Simulation summary

With r²SCAN+rVV10 on rescaled rev-vdW-DF2 geometries, we obtain for outward diffusion of O at the Rh(100) surface (the most weakly bound atom of an adsorbed layer of 10.4 O atoms/nm² (6 per cell), with the others left on the surface, from its most stable site 2.15 to 4.3 Å deep to that up to 2.15 Å deep) (remark: not checked against measurements; the layer reconstructs the surface, and other reconstructions may be lower; not the effective barrier, as the route passes a lower minimum that would trap the atom) a saddle-point energy relative to the initial site, ZPE not included of 1.29 eV.